[r2SCAN on r2SCAN+rVV10 geometries] interstitial O at the 180° domain wall on (100) in polar orthorhombic (Pca21) HfO₂, reversed tetragonal distortion with in-register polar layers, q = -2, site (0, 0, 0.5) of the nonpolar parent cell, 51 Å² of wall per defect (remark: not checked against measurements; the interstitial leaves its cage as the wall passes; the defect changes its form as the wall passes; uncorrected for its images' field, which can attract the wall): abs(E_domain 1 − E_domain 2) of the defect = 0.001 eV
[r2SCAN on r2SCAN+rVV10 geometries] paired Al_Zr and V_O at the 180° DW on (010) in o-ZrO₂ (Pca2_1), Pbca-like DW, reversed tetragonal mode, in-register polar layers, q = +1, pair at nonpolar parent positions (0, 0, 0) and (-0.25, -0.25, -0.25), O site (CN = 3), ADW = 54 Å² per pair (remark: not checked against measurements; the defect partly reverses its neighbours; the defect changes its form as the wall passes; uncorrected for its images' field, which can attract the wall): abs(E_domain 1 − E_domain 2) of the defect = 0.383 eV